Simulation summary

formula & space group & method & result & experimental value \\
\hline
α-boric oxide & - & r2SCAN & crystallographic density Dx 2.53 g cm⁻³; energy relative to the most stable decomposition products -1553 meV/atom; cohesive energy of the solid 6.72 eV atom⁻¹ & density = 2.56 g/cm³ (B2O3-I (hexagonal)), cohesive energy = 6.4718 eV per atom (hexagonal, 0 K) \\
Ba2La2NbAs5 & P-1 & r2SCAN & crystallographic density Dx 5.65 g cm⁻³; energy relative to the most stable decomposition products 176 meV/atom; cohesive energy of the solid 4.51 eV atom⁻¹ & - \\
CaFe2(CO3)4 & P-1 & r2SCAN & crystallographic density Dx 3.08 g cm⁻³; energy relative to the most stable decomposition products 20 meV/atom; cohesive energy of the solid 5.71 eV atom⁻¹ & - \\
ScInSb2 & Pc & r2SCAN+rVV10 & crystallographic density Dx 5.64 g cm⁻³; energy relative to the most stable decomposition products 53 meV/atom; cohesive energy of the solid 3.73 eV atom⁻¹; total density of states (TDOS) at EF 0.14 per eV per atom & - \\